interface between crystalline Zr3MoN4 and amorphous ZrO2, interfacial oxygen 2 nm⁻²
functional: r2SCAN with HSE06 band edges
remark: a learned potential made the glass; doubtful
p-type Schottky barrier height: 3.855 eV

amorphous Si0.9Ca0.1O1.9 on top of 4H-SiC
functional: r2SCAN meta-GGA
remark: a learned potential made the glass
volumetric mass density of the gate dielectric: 2.307 g/cm3
high-frequency dielectric constant of the insulator: 2.212